DFT results

Task: estimate the DFT-r2SCAN result for the ordered TlMg₆Zn₆Te₆.₅Se₆.₅(2 -1 1) surface [P1].
Answer: surface formation energy 0.47 J m-2

Q: What does r2SCAN+rVV10 give for AlV₂Se₄ [P-1]?
A: The largest atom-resolved magnetic moment is 2.10 μB, the saturation magnetization is 0.00 T and the ferromagnetic stabilization energy relative to the lowest competing magnetic order is -51 meV per magnetic atom.

Q: What does r2SCAN+rVV10, against HSE06's band edges give for a Be atom occupying an Al lattice site in defect chalcopyrite CdAl₂Te₄?
A: The dopant acceptor ionisation energy from the valence-band edge is 0.44 eV and the energy separation between the deepest defect level and the nearest band edge is 0.44 eV.

Q: What does DFT-r2SCAN give for Pr3Ru2Cu [Pnma] (no spin)?
A: The E_form is -0.12 eV per atom.

Q: What does DFT-HSE06 give for Al₂Si₂O₇ [P2₁/c]?
A: The calculated energy band gap is 7.08 eV.

Q: What does r2SCAN+D4 give for HfGeSe₃ [R-3]?
A: The V/N is 25.2 A^3/atom.

Task: estimate the the study of a defect in HSE06 (with r2SCAN+rVV10's lattice and size correction) result for H at an interstitial site in Cu₂HgAl₂Te₅ [C222₁].
Answer: HSE06 donor charge transition level below the conduction band minimum 1.13 eV, HSE06 defect acceptor level above the VBM 0.56 eV, HSE06 trap depth of the deepest defect level, relative to the nearest band edge 0.56 eV and formation energy of interstitial H⁺ at the valence band maximum (HSE06, relative to H₂ gas) 1.34 eV

Q: What does DFT-r2SCAN give for H at an interstitial site in Ni₃Sn₂Sb [Cmcm]?
A: The H–host binding energy for a single guest atom is -0.50 eV, the lattice volume expansion due to a single hydrogen interstitial is 4.2 Å3 and the M_tot(host cell + one H atom) − M_tot(host cell) is 0.00 μB.

Q: What does DFT-HSE06 give for Lu3V7SbSiO24 [P1]?
A: The magnetization M is 0.00 μB per atom.

Q: What does DFT-HSE06 give for NbO(AsO₄) [Pnma]?
A: The calculated Eg^dir is 5.13 eV.

Q: What does DFT-r2SCAN give for RaCu₂GeSe₂S₂ [P3₁21]?
A: The V/N is 24.0 A^3/atom.

Task: estimate the r2SCAN+D4 result for TeSe₃O [P1].
Answer: bulk modulus B0 13 GPa

Q: What does DFT-HSE06 give for Si5O(PO4)6 [R-3]?
A: The calculated Eg^dir is 7.89 eV.

Task: estimate the B3LYP result for Ca₂₆ZrC₂₇Se₉ [P-6m2].
Answer: E_form -0.77 eV per atom

Task: estimate the DFT-r2SCAN result for LiCaLaWO₆ [P2₁].
Answer: shear modulus G 55 GPa and modulus of elasticity in tension 142 GPa

Q: What does DFT-r2SCAN give for PaSiSe [Immm]?
A: The E_form is -0.80 eV per atom.